Calculated properties

Calculations on Cl2GeIRb (Cm) with r²SCAN+rVV10 (remark: without LO-TO splitting) yield an ω_max(Γ) of 240 1/cm.
With r2SCAN, we obtain for CsH2F3 (C2) (remark: without LO-TO splitting) an ω_max(Γ) of 2588 1/cm.
With r2SCAN, we obtain for Cs3F6In (Fm-3m) (remark: without LO-TO splitting) an ω_max(Γ) of 509 1/cm.
With r2SCAN, we obtain for F4H3K (R3) (remark: without LO-TO splitting) an ω_max(Γ) of 3010 1/cm.